First-principles data

r2SCAN+rVV10 shifted to the HSE06 gap gives H2 Rb1 Se2 Tl1 (space group I4/m, no. 87) a static refractive index n(0) of 2.36, an optical permittivity ε_opt of 5.57, a real refractive index (589 nm) of 2.57, a Δn(λ → ∞) of 0.096, a Δn(589 nm) of 0.101 and a direct optical absorption onset E_onset at 1 μm⁻¹ of 2.76 eV.
r2SCAN shifted to the HSE06 gap predicts that Cu1 In1 Se3 Zr1 (space group Cmcm, no. 63) has a static refractive index n(0) of 3.58, an optical permittivity ε_opt of 12.8, a real refractive index (589 nm) of 4.41, a Δn(λ → ∞) of 0.227, a Δn(589 nm) of 1.068 and a direct optical absorption onset E_onset at 1 μm⁻¹ of 1.00 eV.
r2SCAN shifted to the HSE06 gap predicts that O4 Rb4 Ru1 (space group I4/m, no. 87) has a static refractive index n(0) of 1.93, an optical permittivity ε_opt of 3.71, a real refractive index (589 nm) of 2.03, a Δn(λ → ∞) of 0.255, a Δn(589 nm) of 0.317 and a direct optical absorption onset E_onset at 1 μm⁻¹ of 2.21 eV.
r2SCAN+U shifted to the HSE06 gap gives Mn1 Mo1 O6 Sr2 (space group I4/m, no. 87) a static refractive index n(0) of 2.48, an optical permittivity ε_opt of 6.16, a real refractive index (589 nm) of 2.13, a Δn(λ → ∞) of 0.435, a Δn(589 nm) of 0.897 and a direct optical absorption onset E_onset at 1 μm⁻¹ of 1.51 eV.
r2SCAN shifted to the HSE06 gap gives lanthanum chloromolybdate (space group C2/m, no. 12) a static refractive index n(0) of 1.91, an optical permittivity ε_opt of 3.64, a real refractive index (589 nm) of 1.95, a Δn(λ → ∞) of 0.114, a Δn(589 nm) of 0.125 and an Abbe coefficient of 29.
r2SCAN shifted to the HSE06 gap predicts that pavonite (AgBi3S5) has a static refractive index n(0) of 3.49, an optical permittivity ε_opt of 12.2, a real refractive index (589 nm) of 4.44, a Δn(λ → ∞) of 0.244, a Δn(589 nm) of 0.505 and a direct optical absorption onset E_onset at 1 μm⁻¹ of 1.68 eV.
r2SCAN shifted to the HSE06 gap + spin-orbit coupling gives W2SeS3 (space group Pm) a static refractive index n(0) of 3.34, an optical permittivity ε_opt of 11.1, a real refractive index (589 nm) of 4.02, a Δn(λ → ∞) of 0.701, a Δn(589 nm) of 1.384 and a direct optical absorption onset E_onset at 1 μm⁻¹ of 1.94 eV.
r2SCAN+U shifted to the HSE06 gap predicts that ZnFeSiO4·H2O (space group Cc, no. 9) has a static refractive index n(0) of 1.74, an optical permittivity ε_opt of 3.04, a real refractive index (589 nm) of 1.77, a Δn(λ → ∞) of 0.009, a Δn(589 nm) of 0.010 and an Abbe coefficient of 46.
r2SCAN shifted to the HSE06 gap gives Fr1 N2 P1 (space group C2/c, no. 15) a static refractive index n(0) of 1.83, an optical permittivity ε_opt of 3.36, a real refractive index (589 nm) of 1.86, a Δn(λ → ∞) of 0.089, a Δn(589 nm) of 0.091 and an Abbe coefficient of 45.
r2SCAN shifted to the HSE06 gap gives Mn1 N4 Na2 U1 (space group P2/m, no. 10) a static refractive index n(0) of 2.92, an optical permittivity ε_opt of 8.55, a real refractive index (589 nm) of 3.60, a Δn(λ → ∞) of 0.785, a Δn(589 nm) of 1.683 and a direct optical absorption onset E_onset at 1 μm⁻¹ of 1.72 eV.
r2SCAN+U shifted to the HSE06 gap gives La2 Li1 Mo1 O6 (space group P21/c, no. 14) a static refractive index n(0) of 2.27, an optical permittivity ε_opt of 5.14, a real refractive index (589 nm) of 2.20, a Δn(λ → ∞) of 0.077, a Δn(589 nm) of 0.424 and a direct optical absorption onset E_onset at 1 μm⁻¹ of 1.81 eV.
r2SCAN shifted to the HSE06 gap predicts that Ca2 Hg1 Sn1 (space group Fm-3m, no. 225) has a static refractive index n(0) of 8.76, an optical permittivity ε_opt of 76.7, a real refractive index (589 nm) of 1.88, a direct optical absorption onset E_onset at 1 μm⁻¹ of 0.25 eV, a theoretical blueshift of the absorption onset from the bandgap of 0.00 eV and a direct optical absorption onset E_onset at 10 μm⁻¹ of 0.46 eV.
r2SCAN shifted to the HSE06 gap predicts that apatite-type Sr5H(PO4)3 has a static refractive index n(0) of 1.66, an optical permittivity ε_opt of 2.77, a real refractive index (589 nm) of 1.68, a Δn(λ → ∞) of 0.003, a Δn(589 nm) of 0.002 and an Abbe coefficient of 61.
r2SCAN+U shifted to the HSE06 gap predicts that Co2 K2 O6 Pt1 (space group C2/m, no. 12) has a static refractive index n(0) of 2.15, an optical permittivity ε_opt of 4.60, a real refractive index (589 nm) of 2.23, a Δn(λ → ∞) of 0.280, a Δn(589 nm) of 0.322 and an Abbe coefficient of 19.
r2SCAN+rVV10 shifted to the HSE06 gap predicts that In3 Pa1 Se8 Y3 (space group R-3m, no. 166) has a static refractive index n(0) of 2.68, an optical permittivity ε_opt of 7.19, a real refractive index (589 nm) of 2.93, a Δn(λ → ∞) of 0.074, a Δn(589 nm) of 0.154 and a direct optical absorption onset E_onset at 1 μm⁻¹ of 1.63 eV.
r2SCAN shifted to the HSE06 gap predicts that Cs2 I4 O11 (space group P21/c, no. 14) has a static refractive index n(0) of 1.92, an optical permittivity ε_opt of 3.67, a real refractive index (589 nm) of 1.97, a Δn(λ → ∞) of 0.043, a Δn(589 nm) of 0.049 and an Abbe coefficient of 24.